With PBEsol, we obtain for YGa2 in P6/mmm, no. 191 a second-order elastic constant C13 of 46.73 GPa, a second-order elastic constant C33 of 96.03 GPa, a second-order elastic constant C44 of 62.90 GPa, an isotropically averaged Drude plasma energy of 4.891 eV, an unscreened plasma energy in the basal plane of 5.165 eV and an ωp ∥ c of 4.289 eV. With r2SCAN, we obtain for NbMo2 in I4/mmm a second-order elastic constant C13 of 146.6 GPa, a second-order elastic constant C33 of 413.9 GPa, a second-order elastic constant C44 of 83.02 GPa, an isotropically averaged Drude plasma energy of 7.247 eV, an unscreened plasma energy in the basal plane of 7.498 eV and an ωp ∥ c of 6.719 eV. Experimentally, unstrained NbC (Fm-3m) has a Poisson's ratio of 0.22 (298 K). With PBEsol, we obtain for NbC in P-6m2 (on the lattice of NbN) a second-order elastic constant C13 of 188.3 GPa, a second-order elastic constant C33 of 842.8 GPa, a second-order elastic constant C44 of 66.80 GPa, a Poisson's ratio (Voigt–Reuss–Hill average) of 0.339, a polycrystalline longitudinal sound velocity of 8.123 km s⁻¹ and a transverse wave speed cT in a polycrystalline solid of 4.007 km s⁻¹. With RPBE, we obtain for bct Sn in I4/mmm, no. 139 a second-order elastic constant C13 of 34.42 GPa, a second-order elastic constant C33 of 33.48 GPa, a second-order elastic constant C44 of 12.24 GPa, an isotropically averaged Drude plasma energy of 10.45 eV, an unscreened plasma energy in the basal plane of 10.57 eV and an ωp ∥ c of 10.23 eV. Calculations on TaCo2Al in P4/mmm, no. 123 with r2SCAN yield a second-order elastic constant C13 of 151.7 GPa, a second-order elastic constant C33 of 349.9 GPa, a second-order elastic constant C44 of 127.3 GPa, an isotropically averaged Drude plasma energy of 5.304 eV, an unscreened plasma energy in the basal plane of 5.231 eV and an ωp ∥ c of 5.447 eV. With r2SCAN, we obtain for HfMoN2 in P-6m2, no. 187 a second-order elastic constant C13 of 220.2 GPa, a second-order elastic constant C33 of 458.1 GPa, a second-order elastic constant C44 of 136.2 GPa, an isotropically averaged Drude plasma energy of 3.594 eV, an unscreened plasma energy in the basal plane of 3.815 eV and an ωp ∥ c of 3.105 eV. Calculations on BeZnS2 in P3m1, no. 156 with PBEsol yield a second-order elastic constant C13 of 45.80 GPa, a second-order elastic constant C33 of 190.8 GPa, a second-order elastic constant C44 of 37.84 GPa, a Poisson's ratio (Voigt–Reuss–Hill average) of 0.278, a polycrystalline longitudinal sound velocity of 6.474 km s⁻¹ and a transverse wave speed cT in a polycrystalline solid of 3.588 km s⁻¹. Measurements on Cd (P63/mmc) find a C13 of 41 GPa, a C33 of 51.3 GPa (hcp, single crystal), a C44 of 19 GPa (hcp (Mg type), single crystal), a Poisson's ratio of 0.3 (hexagonal, polycrystal), a longitudinal speed of sound of 2.78 km/s (plate (bulk) velocity) and a transverse speed of sound of 1.5 km/s (polycrystal, 293 K). With PBE, we obtain for hcp Cd in P63/mmc a second-order elastic constant C13 of 44.60 GPa, a second-order elastic constant C33 of 59.77 GPa, a second-order elastic constant C44 of 4.41 GPa, a Poisson's ratio (Voigt–Reuss–Hill average) of 0.440, a polycrystalline longitudinal sound velocity of 2.656 km s⁻¹ and a transverse wave speed cT in a polycrystalline solid of 0.867 km s⁻¹. With PBEsol, we obtain for Al2PSb in P-4m2 a second-order elastic constant C13 of 50.50 GPa, a second-order elastic constant C33 of 100.1 GPa, a second-order elastic constant C44 of 45.11 GPa, a Poisson's ratio (Voigt–Reuss–Hill average) of 0.273, a calculated Vickers hardness (empirical relation) of 5.434 GPa and a polycrystalline longitudinal sound velocity of 5.734 km s⁻¹. With PBEsol, we obtain for TiTaW2 in P4mm a second-order elastic constant C13 of 164.9 GPa, a second-order elastic constant C33 of 293.5 GPa, a second-order elastic constant C44 of 74.20 GPa, an isotropically averaged Drude plasma energy of 6.751 eV, an unscreened plasma energy in the basal plane of 7.126 eV and an ωp ∥ c of 5.931 eV. With PBEsol, we obtain for InAl3Sb4 in R3m a second-order elastic constant C13 of 28.09 GPa, a second-order elastic constant C33 of 96.66 GPa, a second-order elastic constant C44 of 23.36 GPa, a Poisson's ratio (Voigt–Reuss–Hill average) of 0.278, a calculated Vickers hardness (empirical relation) of 3.996 GPa and a polycrystalline longitudinal sound velocity of 4.309 km s⁻¹. With PBEsol, we obtain for ScAuC in P63mc a second-order elastic constant C13 of 96.05 GPa, a second-order elastic constant C33 of 145.7 GPa, a second-order elastic constant C44 of 77.08 GPa, a Poisson's ratio (Voigt–Reuss–Hill average) of 0.324, a polycrystalline longitudinal sound velocity of 4.564 km s⁻¹ and a transverse wave speed cT in a polycrystalline solid of 2.327 km s⁻¹. Calculations on Cu2RhPt in P4mm, no. 99 with PBEsol yield a second-order elastic constant C13 of 192.0 GPa, a second-order elastic constant C33 of 239.2 GPa, a second-order elastic constant C44 of 124.7 GPa, an isotropically averaged Drude plasma energy of 5.495 eV, an unscreened plasma energy in the basal plane of 5.903 eV and an ωp ∥ c of 4.572 eV. Calculations on MgCN2 in R-3m, no. 166 with PBEsol yield a second-order elastic constant C13 of 60.44 GPa, a second-order elastic constant C33 of 382.1 GPa, a second-order elastic constant C44 of 2.87 GPa and a Poisson's ratio (Voigt–Reuss–Hill average) of 0.385. With PBEsol, we obtain for WRuRhAl in P4mm, no. 99 a second-order elastic constant C13 of 214.7 GPa, a second-order elastic constant C33 of 339.2 GPa, a second-order elastic constant C44 of 169.5 GPa, an isotropically averaged Drude plasma energy of 6.042 eV, an unscreened plasma energy in the basal plane of 6.177 eV and an ωp ∥ c of 5.762 eV. With rev-vdW-DF2, we obtain for Ge2STe in R3m, no. 160 a second-order elastic constant C13 of 24.26 GPa, a second-order elastic constant C33 of 41.08 GPa, a second-order elastic constant C44 of 33.20 GPa, a Poisson's ratio (Voigt–Reuss–Hill average) of 0.244, a polycrystalline longitudinal sound velocity of 3.695 km s⁻¹ and a transverse wave speed cT in a polycrystalline solid of 2.149 km s⁻¹. With PBEsol, we obtain for BeZn2S2Se in P3m1, no. 156 a second-order elastic constant C13 of 45.42 GPa, a second-order elastic constant C33 of 157.2 GPa, a second-order elastic constant C44 of 32.33 GPa, a Poisson's ratio (Voigt–Reuss–Hill average) of 0.296, a polycrystalline longitudinal sound velocity of 5.470 km s⁻¹ and a transverse wave speed cT in a polycrystalline solid of 2.945 km s⁻¹. Calculations on WNb3 in P4/mmm, no. 123 with r2SCAN yield a second-order elastic constant C13 of 152.3 GPa, a second-order elastic constant C33 of 295.4 GPa, a second-order elastic constant C44 of 22.96 GPa, an isotropically averaged Drude plasma energy of 8.237 eV, an unscreened plasma energy in the basal plane of 8.329 eV and an ωp ∥ c of 8.050 eV. Calculations on Al2PAs in P-4m2 with PBEsol yield a second-order elastic constant C13 of 59.95 GPa, a second-order elastic constant C33 of 117.6 GPa, a second-order elastic constant C44 of 55.24 GPa, a Poisson's ratio (Voigt–Reuss–Hill average) of 0.272, a calculated Vickers hardness (empirical relation) of 6.453 GPa and a polycrystalline longitudinal sound velocity of 6.666 km s⁻¹. With r2SCAN, we obtain for ZrVC2 in P4/mmm, no. 123 a second-order elastic constant C13 of 115.0 GPa, a second-order elastic constant C33 of 540.9 GPa, a second-order elastic constant C44 of 173.1 GPa, an isotropically averaged Drude plasma energy of 4.686 eV, an unscreened plasma energy in the basal plane of 4.106 eV and an ωp ∥ c of 5.670 eV. Calculations on D022 NbAl3 with PBEsol yield a second-order elastic constant C13 of 50.42 GPa, a second-order elastic constant C33 of 284.8 GPa, a second-order elastic constant C44 of 110.2 GPa, a Poisson's ratio (Voigt–Reuss–Hill average) of 0.176, a polycrystalline longitudinal sound velocity of 7.813 km s⁻¹ and a transverse wave speed cT in a polycrystalline solid of 4.900 km s⁻¹. With r2SCAN, we obtain for RuCuTi2 in P4/mmm, no. 123 a second-order elastic constant C13 of 136.9 GPa, a second-order elastic constant C33 of 225.7 GPa, a second-order elastic constant C44 of 71.09 GPa, an isotropically averaged Drude plasma energy of 4.269 eV, an unscreened plasma energy in the basal plane of 4.098 eV and an ωp ∥ c of 4.591 eV. With PBEsol, we obtain for TiTaAl2 in P4/mmm a second-order elastic constant C13 of 98.87 GPa, a second-order elastic constant C33 of 208.4 GPa, a second-order elastic constant C44 of 121.7 GPa, an isotropically averaged Drude plasma energy of 5.192 eV, an unscreened plasma energy in the basal plane of 5.107 eV and an ωp ∥ c of 5.357 eV. With PBEsol, we obtain for AgNiSn2 in P-3m1, no. 164 a second-order elastic constant C13 of 72.14 GPa, a second-order elastic constant C33 of 147.5 GPa, a second-order elastic constant C44 of 54.70 GPa, an isotropically averaged Drude plasma energy of 6.442 eV, an unscreened plasma energy in the basal plane of 7.125 eV and an ωp ∥ c of 4.793 eV.